Simulation summary

Lu3SnC (space group Pm-3m) by RPA on RPBE's orbitals, for r2SCAN+rVV10's lowest face -> surface energy γ (RPA) 1.24 J/m2
O3-NaScO2 (space group #166) by RPA on RPBE's orbitals, for r2SCAN+rVV10's lowest face -> surface energy γ (RPA) 0.92 J/m2
PaAs (space group Fm-3m) by RPA on RPBE's orbitals, for r2SCAN's lowest face -> surface energy γ (RPA) 1.37 J/m2
Ni-Cu-In compound Ni2CuIn (space group #139) by RPA on RPBE's orbitals, for r2SCAN's lowest face -> surface energy γ (RPA) 1.62 J/m2
zinc-blende GaAs (space group F-43m) by RPA on RPBE's orbitals, for r2SCAN+rVV10's lowest face -> surface energy γ (RPA) 0.87 J/m2
gallium aluminum nitride (GaAlN2) (space group #156) by RPA on RPBE's orbitals, for r2SCAN+rVV10's lowest face -> surface energy γ (RPA) 2.20 J/m2
titanium aluminum germanide (Ti2AlGe3) (space group #38) by RPA on RPBE's orbitals, for r2SCAN+rVV10's lowest face -> surface energy γ (RPA) 1.39 J/m2
hafnium niobium carbide (HfNbC2) (space group #123) by RPA on RPBE's orbitals, for r2SCAN's lowest face -> surface energy γ (RPA) 1.90 J/m2
Sc2BiO (space group P4/nmm) by RPA on RPBE's orbitals, for r2SCAN+rVV10's lowest face -> surface energy γ (RPA) 0.66 J/m2
lanthanum gallium oxide (La3GaO) (space group #221) by RPA on RPBE's orbitals, for r2SCAN+rVV10's lowest face -> surface energy γ (RPA) 1.04 J/m2
copper by RPA on RPBE's orbitals, for r2SCAN+rVV10's lowest face -> surface energy γ (RPA) 1.81 J/m2
L10 PtCd by RPA on RPBE's orbitals, for r2SCAN's lowest face -> surface energy γ (RPA) 1.45 J/m2
L12 Ni3Ge (space group #221) by RPA on RPBE's orbitals, for r2SCAN's lowest face -> surface energy γ (RPA) 2.05 J/m2
muriate of potash by RPA on RPBE's orbitals, for r2SCAN's lowest face -> surface energy γ (RPA) 0.18 J/m2
Hf2GaSb3 (space group P-4m2) by RPA on RPBE's orbitals, for r2SCAN+rVV10's lowest face -> surface energy γ (RPA) 1.05 J/m2
antifluorite dimagnesium germanide (space group #225) by RPA on RPBE's orbitals, for r2SCAN's lowest face -> surface energy γ (RPA) 0.69 J/m2